Calculated properties

[GFN1-xTB (tight binding)] ordered W0.5Mo0.5S3 in Amm2, +3% biaxial strain in the (001) plane (remark: doubtful: it relaxed to a cell whose proportions differ from the given one's by over 8%): density of states within about 0.2 eV of the Fermi level = 0.172 states/eV per atom, energy relative to the unstrained cell = 19.84 meV/atom, mean in-plane stress, positive in tension = 4.764 GPa
[PBEsol] Ti3Bi in P63/mmc (remark: doubtful: differences from other cells or methods may come from unequal k-meshes, smearings or other settings): lowest optical phonon at the zone centre (negative if imaginary) = 36.00 cm⁻¹